BeTe4Zn3 (space group I-42m, No. 121) by hybrid DFT (HSE06) -> computed band gap 2.73 eV